Calculated properties

non-crystalline In–Ga–Zn oxide with [In]:[Ga]:[Zn] = 1:3:2, O atom (bonded to 1 In, 1 Ga and 2 Zn; 3.36 Å from the defect) at an O vacancy (charge 0; the missing O was bonded to 1 In and 2 Ga; nearest metals Ga at 1.8 Å, In at 1.8 Å, Ga at 2.8 Å, Ga at 3.3 Å and Zn at 3.3 Å) by r²SCAN (remark: not checked against measurements; a learned potential made the glass; with the core hole its sign may differ) → initial-state O 1s binding energy relative to the average for oxygen in the defect-free film 0.57 eV, initial-state O 1s core-level binding energy shift relative to the same atom in the defect-free structure -0.11 eV
amorphous In-Zn oxide (In:Zn = 1:2), O atom (bonded to 4 In; 3.83 Å from the defect) at an O vacancy with one H 2.9 Å away (charge -1; as H on metal; the missing O was bonded to 1 In and 3 Zn; the metals nearest to the vacant site are Zn at 1.5 Å, Zn at 1.6 Å, Zn at 1.9 Å, In at 2.7 Å and In at 2.9 Å) by r²SCAN (remark: not checked against measurements; a learned potential made the glass; metals trap two of the electrons, and in HSE06 such forms are almost never as stable as charge +1; without the cell's charged background, about 0.2 eV higher per unit of positive charge; with the core hole its sign may differ) → initial-state O 1s binding energy relative to the average for oxygen in the defect-free film 0.04 eV, initial-state O 1s core-level binding energy shift relative to the same atom in the defect-free structure -0.06 eV
non-crystalline In–Ga–Zn oxide with [In]:[Ga]:[Zn] = 3:2:1, O atom (neighbours Zn at 1.98 Å (which has 4 O), In at 2.11 Å (5 O), In at 2.24 Å (5 O), In at 2.26 Å (5 O); 2.55 Å from the defect) at an O vacancy holding one H (charge -1; as H on metal; the missing O was bonded to 1 In, 1 Ga and 2 Zn; nearest metals Ga at 1.8 Å, Zn at 2.1 Å, In at 2.4 Å, Zn at 2.7 Å and Ga at 3.2 Å) by r²SCAN (remark: not checked against measurements; a learned potential made the glass; it may ionize in a larger cell; metals trap two of the electrons, and in HSE06 such forms are almost never as stable as charge +1; without the cell's charged background, about 0.2 eV higher per unit of positive charge; with the core hole its sign may differ) → initial-state O 1s binding energy relative to the average for oxygen in the defect-free film 0.38 eV, initial-state O 1s core-level binding energy shift relative to the same atom in the defect-free structure 0.45 eV
Ga-Zn-O in the amorphous phase (Ga:Zn at. ratio 2:1), O atom (bonded to 4 Ga; to 3 Ga without the defect; 2.65 Å from the defect) at an O vacancy holding two H (charge 0; as two H on metals; the missing O was bonded to 3 Ga; nearest metals Ga at 1.8 Å, Ga at 2.1 Å, Ga at 2.2 Å, Zn at 3.4 Å and Ga at 3.5 Å) by r²SCAN (remark: not checked against measurements; a learned potential made the glass; with the core hole its sign may differ) → initial-state O 1s binding energy relative to the average for oxygen in the defect-free film 0.63 eV, initial-state O 1s core-level binding energy shift relative to the same atom in the defect-free structure 0.21 eV
amorphous In-Zn oxide (In:Zn = 1:5), O atom (bonded to 1 In and 3 Zn; 3.18 Å from the defect) at an O vacancy holding one H (charge +1; as H on metal; the missing O was bonded to 2 In and 1 Zn; nearest metals Zn at 2.0 Å, In at 2.1 Å, In at 2.5 Å, Zn at 2.8 Å and Zn at 3.2 Å) by r²SCAN (remark: not checked against measurements; a learned potential made the glass; without the cell's charged background, about 0.2 eV higher per unit of positive charge; with the core hole its sign may differ) → initial-state O 1s binding energy relative to the average for oxygen in the defect-free film -0.48 eV, initial-state O 1s core-level binding energy shift relative to the same atom in the defect-free structure 0.09 eV
non-crystalline In–Ga–Zn oxide with [In]:[Ga]:[Zn] = 4:1:1, O atom (bonded to 3 In; 3.25 Å from the defect) at an O vacancy with one H 4.2 Å away (charge -1; as H on metal; the missing O was bonded to 1 In and 2 Ga; the metals nearest to the vacant site are Zn at 1.7 Å, In at 1.8 Å, In at 2.3 Å, In at 2.4 Å and Ga at 3.5 Å) by r²SCAN (remark: not checked against measurements; a learned potential made the glass; metals trap two of the electrons, and in HSE06 such forms are almost never as stable as charge +1; without the cell's charged background, about 0.2 eV higher per unit of positive charge; with the core hole its sign may differ) → initial-state O 1s binding energy relative to the average for oxygen in the defect-free film 0.01 eV, initial-state O 1s core-level binding energy shift relative to the same atom in the defect-free structure -0.14 eV
amorphous InGaZnO4 of low density (5.53 g/cm³), O atom (bonded to 1 In, 2 Ga and 1 Zn; 2.48 Å from the defect) at interstitial H (charge +1; as a hydroxyl; nearest metals Zn at 2.4 Å, Ga at 2.7 Å, Zn at 2.8 Å, Ga at 2.8 Å and Zn at 2.9 Å) by r²SCAN (remark: not checked against measurements; a learned potential made the glass; without the cell's charged background, about 0.2 eV higher per unit of positive charge; with the core hole its sign may differ) → initial-state O 1s binding energy relative to the average for oxygen in the defect-free film 0.56 eV, initial-state O 1s core-level binding energy shift relative to the same atom in the defect-free structure 0.41 eV
Ga-Zn-O in the amorphous phase (Ga:Zn at. ratio 1:5), O atom (bonded to 1 Ga and 3 Zn; 3.14 Å from the defect) at an O vacancy (charge 0; the missing O was bonded to 4 Zn; nearest metals Zn at 1.6 Å, Zn at 1.7 Å, Zn at 1.9 Å, Zn at 2.4 Å and Zn at 3.1 Å) by r²SCAN (remark: not checked against measurements; a learned potential made the glass; with the core hole its sign may differ) → initial-state O 1s binding energy relative to the average for oxygen in the defect-free film -0.34 eV, initial-state O 1s core-level binding energy shift relative to the same atom in the defect-free structure -0.30 eV
non-crystalline In–Ga–Zn oxide with [In]:[Ga]:[Zn] = 1:2:1, O atom (bonded to 1 In, 1 Ga and 2 Zn; to 1 In, 1 Ga and 1 Zn without the defect; 3.64 Å from the defect) at an O vacancy (charge 0; the missing O was bonded to 2 In, 1 Ga and 1 Zn; nearest metals Zn at 1.7 Å, In at 2.1 Å, In at 2.1 Å, Ga at 2.5 Å and In at 3.3 Å) by r²SCAN (remark: not checked against measurements; a learned potential made the glass; with the core hole its sign may differ) → initial-state O 1s binding energy relative to the average for oxygen in the defect-free film -0.48 eV, initial-state O 1s core-level binding energy shift relative to the same atom in the defect-free structure -0.21 eV
In-Zn-O in the amorphous phase (In:Zn at. ratio 5:1), O atom (bonded to 3 In and 1 Zn; 2.95 Å from the defect) at an O vacancy holding two H (charge 0; as two H on metals; the missing O was bonded to 2 In and 1 Zn; nearest metals Zn at 2.0 Å, In at 2.2 Å, In at 2.5 Å, Zn at 2.7 Å and In at 3.5 Å) by r²SCAN (remark: not checked against measurements; a learned potential made the glass; includes a lasting rearrangement of the glass; with the core hole its sign may differ) → initial-state O 1s binding energy relative to the average for oxygen in the defect-free film 0.21 eV, initial-state O 1s core-level binding energy shift relative to the same atom in the defect-free structure -0.38 eV
amorphous In-Ga-Zn oxide (In:Ga:Zn = 2:3:1), O atom (bonded to 1 In, 1 Ga and 1 Zn; 3.41 Å from the defect) at an O vacancy holding two H (charge +2; as one H on metal and a hydroxyl; the missing O was bonded to 1 In and 2 Ga; nearest metals Ga at 1.9 Å, In at 2.1 Å, Ga at 2.5 Å, In at 3.1 Å and Ga at 3.5 Å) by r²SCAN (remark: not checked against measurements; a learned potential made the glass; without the cell's charged background, about 0.2 eV higher per unit of positive charge; with the core hole its sign may differ) → initial-state O 1s binding energy relative to the average for oxygen in the defect-free film -0.34 eV, initial-state O 1s core-level binding energy shift relative to the same atom in the defect-free structure 0.07 eV
In-Ga-O in the amorphous phase (In:Ga at. ratio 1:1), O atom (bonded to 2 In and 1 Ga; 3.48 Å from the defect) at interstitial H (charge -1; as H on metal; nearest metals Ga at 1.8 Å, In at 1.9 Å, In at 3.0 Å, In at 3.6 Å and In at 3.7 Å) by r²SCAN (remark: not checked against measurements; a learned potential made the glass; usually not the lowest form at this charge; includes a lasting rearrangement of the glass; without the cell's charged background, about 0.2 eV higher per unit of positive charge; with the core hole its sign may differ) → initial-state O 1s binding energy relative to the average for oxygen in the defect-free film -0.84 eV, initial-state O 1s core-level binding energy shift relative to the same atom in the defect-free structure -0.10 eV
In-Zn-O in the amorphous phase (In:Zn at. ratio 2:1), O atom (neighbours In at 2.08 Å (which has 5 O), In at 2.23 Å (6 O), In at 2.24 Å (5 O), In at 2.28 Å (6 O)), sample 3, generated by quenching, no defect introduced by r²SCAN (remark: not checked against measurements; a learned potential made the glass) → initial-state O 1s binding energy relative to the average for oxygen in the defect-free film 0.09 eV
non-crystalline In–Ga–Zn oxide with [In]:[Ga]:[Zn] = 3:1:1, O atom (bonded to 2 In and 1 Ga; to 1 In and 2 Ga without the defect; 2.44 Å from the defect) at interstitial H (charge +1; as a hydroxyl; nearest metals Zn at 2.3 Å, Zn at 2.5 Å, In at 2.6 Å, In at 2.8 Å and In at 2.8 Å) by r²SCAN (remark: not checked against measurements; a learned potential made the glass; includes a lasting rearrangement of the glass; without the cell's charged background, about 0.2 eV higher per unit of positive charge; with the core hole its sign may differ) → initial-state O 1s binding energy relative to the average for oxygen in the defect-free film 0.17 eV, initial-state O 1s core-level binding energy shift relative to the same atom in the defect-free structure 0.71 eV
amorphous In-Ga oxide (In:Ga = 3:1), O atom (bonded to 3 In and 1 Ga; 3.48 Å from the defect) at an O vacancy (charge 0; the missing O was bonded to 3 In; nearest metals In at 1.6 Å, In at 1.8 Å, In at 2.3 Å, Ga at 3.6 Å and In at 3.8 Å) by r²SCAN (remark: not checked against measurements; a learned potential made the glass; with the core hole its sign may differ) → initial-state O 1s binding energy relative to the average for oxygen in the defect-free film 0.21 eV, initial-state O 1s core-level binding energy shift relative to the same atom in the defect-free structure -0.01 eV
Ga-Zn-O in the amorphous phase (Ga:Zn at. ratio 1:1), O vacancy (charge +2) by r²SCAN (remark: not checked against measurements; a learned potential made the glass; without the cell's charged background, about 0.2 eV higher per unit of positive charge; with the core hole its sign may differ; most sites include a lasting rearrangement of the glass) → initial-state O 1s ⟨E<sub>B</sub>(with defect) − E<sub>B</sub>(without defect)⟩ over the same O atoms within 4 Å of the defect (average of 36 sites) 0.20 eV, minimum over 36 defect sites of the mean initial-state O 1s core-level binding-energy shift of O atoms within 4 Å of the defect, relative to the same atoms without the defect -0.06 eV, initial-state O 1s binding energy shift (averaged over O atoms within 4 Å of the defect, relative to the same atoms in the defect-free structure, maximum of 36 sites) 0.57 eV
amorphous In-Ga-Zn oxide (In:Ga:Zn = 5:1:6), O atom (bonded to 2 In and 2 Zn; 3.46 Å from the defect) at an O vacancy with one H 3.3 Å away (charge -1; as H on metal; the missing O was bonded to 2 In and 2 Zn; the metals nearest to the vacant site are In at 1.6 Å, Zn at 1.8 Å, Zn at 2.0 Å, Zn at 2.3 Å and Zn at 3.6 Å) by r²SCAN (remark: not checked against measurements; a learned potential made the glass; it may ionize in a larger cell; metals trap two of the electrons, and in HSE06 such forms are almost never as stable as charge +1; without the cell's charged background, about 0.2 eV higher per unit of positive charge; with the core hole its sign may differ) → initial-state O 1s binding energy relative to the average for oxygen in the defect-free film -0.23 eV, initial-state O 1s core-level binding energy shift relative to the same atom in the defect-free structure -0.25 eV
non-crystalline In–Ga–Zn oxide with [In]:[Ga]:[Zn] = 2:1:2, O atom (bonded to 2 In and 1 Ga; 3.36 Å from the defect) at an O vacancy (charge 0; the missing O was bonded to 2 Ga and 1 Zn; nearest metals Ga at 1.3 Å, Zn at 1.9 Å, Ga at 2.7 Å, Zn at 2.8 Å and In at 3.4 Å) by r²SCAN (remark: not checked against measurements; a learned potential made the glass; includes a lasting rearrangement of the glass; with the core hole its sign may differ) → initial-state O 1s binding energy relative to the average for oxygen in the defect-free film -0.03 eV, initial-state O 1s core-level binding energy shift relative to the same atom in the defect-free structure 0.32 eV
In-Ga-O in the amorphous phase (In:Ga at. ratio 1:5), O atom (bonded to 3 Ga; 2.73 Å from the defect) at an O vacancy (charge 0; the missing O was bonded to 3 Ga; nearest metals Ga at 1.5 Å, Ga at 1.5 Å, Ga at 3.4 Å, Ga at 3.7 Å and Ga at 3.7 Å) by r²SCAN (remark: not checked against measurements; a learned potential made the glass; includes a lasting rearrangement of the glass; with the core hole its sign may differ) → initial-state O 1s binding energy relative to the average for oxygen in the defect-free film 0.14 eV, initial-state O 1s core-level binding energy shift relative to the same atom in the defect-free structure -0.37 eV
Ga-Zn-O in the amorphous phase (Ga:Zn at. ratio 1:2), O atom (bonded to 1 Ga and 2 Zn; 3.18 Å from the defect) at interstitial H (charge +1; as a hydroxyl; nearest metals Zn at 2.3 Å, Zn at 2.5 Å, Ga at 2.6 Å, Zn at 2.8 Å and Zn at 2.9 Å) by r²SCAN (remark: not checked against measurements; a learned potential made the glass; without the cell's charged background, about 0.2 eV higher per unit of positive charge; with the core hole its sign may differ) → initial-state O 1s binding energy relative to the average for oxygen in the defect-free film 0.02 eV, initial-state O 1s core-level binding energy shift relative to the same atom in the defect-free structure 0.10 eV
non-crystalline In–Ga–Zn oxide with [In]:[Ga]:[Zn] = 10:1:1, O atom (bonded to 4 In; 2.53 Å from the defect) at an O vacancy (charge +2; the missing O was bonded to 2 In and 1 Ga; nearest metals Ga at 1.3 Å, In at 2.4 Å, In at 2.5 Å, Zn at 2.9 Å and In at 3.3 Å) by r²SCAN (remark: not checked against measurements; a learned potential made the glass; includes a lasting rearrangement of the glass; without the cell's charged background, about 0.2 eV higher per unit of positive charge; with the core hole its sign may differ) → initial-state O 1s binding energy relative to the average for oxygen in the defect-free film -0.41 eV, initial-state O 1s core-level binding energy shift relative to the same atom in the defect-free structure 0.11 eV
In-Ga-O in the amorphous phase (In:Ga at. ratio 2:1), O atom (bonded to 3 In; 3.21 Å from the defect) at interstitial H (charge +1; as a hydroxyl; nearest metals In at 2.5 Å, In at 2.6 Å, Ga at 2.6 Å, In at 3.0 Å and In at 3.3 Å) by r²SCAN (remark: not checked against measurements; a learned potential made the glass; without the cell's charged background, about 0.2 eV higher per unit of positive charge; with the core hole its sign may differ) → initial-state O 1s binding energy relative to the average for oxygen in the defect-free film -0.12 eV, initial-state O 1s core-level binding energy shift relative to the same atom in the defect-free structure -0.04 eV
non-crystalline In–Ga–Zn oxide with [In]:[Ga]:[Zn] = 3:1:2, O atom (bonded to 2 In, 1 Ga and 1 Zn; 3.41 Å from the defect) at two interstitial H from a split H2 (charge 0; as one H on metal and a hydroxyl; the metals nearest to either H are Zn at 1.6 Å, Zn at 1.9 Å, Ga at 2.3 Å, Zn at 2.5 Å and In at 2.7 Å) by r²SCAN (remark: not checked against measurements; a learned potential made the glass; includes a lasting rearrangement of the glass; with the core hole its sign may differ) → initial-state O 1s binding energy relative to the average for oxygen in the defect-free film -0.18 eV, initial-state O 1s core-level binding energy shift relative to the same atom in the defect-free structure -0.28 eV
amorphous In-Ga-Zn oxide (In:Ga:Zn = 1:4:1), O atom (bonded to 2 Ga; to 3 Ga without the defect; 2.44 Å from the defect) at an O vacancy holding one H (charge -1; as H on metal; the missing O was bonded to 3 Ga and 1 Zn; nearest metals Ga at 1.5 Å, Ga at 1.8 Å, Zn at 2.2 Å, Ga at 2.4 Å and Zn at 3.4 Å) by r²SCAN (remark: not checked against measurements; a learned potential made the glass; it may ionize in a larger cell; metals trap two of the electrons, and in HSE06 such forms are almost never as stable as charge +1; without the cell's charged background, about 0.2 eV higher per unit of positive charge; with the core hole its sign may differ) → initial-state O 1s binding energy relative to the average for oxygen in the defect-free film -0.32 eV, initial-state O 1s core-level binding energy shift relative to the same atom in the defect-free structure -0.18 eV